{"compound": "MnPtCu₂", "space_group": "No. 139", "method": "PBEsol+SOC", "calculated band gap [eV]": 0.00}
{"compound": "Ga3Al2As4Sb", "space_group": "R3m", "method": "r2SCAN+D3(BJ)", "volume [Å³ per atom]": 23.7}
{"compound": "PbCdSSe", "space_group": "No. 186", "method": "DFT-PBEsol", "mean electron mass [electron masses]": 0.24}
{"compound": "Al₄NP₂As", "space_group": "No. 6", "method": "r2SCAN+rVV10", "volume [Å³ per atom]": 17.9}